DFT results

According to DFT-r2SCAN, AlCuTe₂ (I4̄2d) has a highest directional κ_L at 300 K (r2SCAN) of 9.80 W/m·K.
According to DFT-r2SCAN, UCaBa₂O₆ (P2₁/c) has a highest directional κ_L at 300 K (r2SCAN) of 1.60 W/m·K.
At the DFT-r2SCAN level, hexagonal YGaO3 (P63cm) shows a highest directional κ_L at 300 K (r2SCAN) of 14.89 W/m·K.
According to DFT-r2SCAN, ordered Ga₀.₂₅Al₀.₇₅N (Pm) has a highest directional κ_L at 300 K (r2SCAN) of 174.80 W/m·K.
At the DFT-r2SCAN level, Al₂GaN₃ (Cm) shows a highest directional κ_L at 300 K (r2SCAN) of 156.20 W/m·K.
According to DFT-r2SCAN, MgAl10O16 (Cm) (temperature: 300) has a highest directional κ_L at 300 K (r2SCAN) of 25.54 W/m·K, a κ_L (avg., isotopically pure, 300 K, r2SCAN-BTE) of 22.96 W/m·K, a 4-phonon to total scattering rate ratio for heat-carrying modes (phonon BTE, r2SCAN, 300 K) of 2.2 %, a κ-weighted median phonon MFP (r2SCAN, BTE, 300 K) of 118.7 nm, a BTE-calculated LTC along the a axis at 300 K using r2SCAN of 24.11 W/m·K and a κ_ph(300 K) parallel to b from the Peierls–Boltzmann equation at the r²SCAN level of 24.52 W/m·K.
At the DFT-r2SCAN level, AlLa₃Te₆ (Cmc2₁) shows a highest directional κ_L at 300 K (r2SCAN) of 1.50 W/m·K.
According to DFT-r2SCAN, Zn₂SiTe₄ (I4̄2m) has a highest directional κ_L at 300 K (r2SCAN) of 6.95 W/m·K.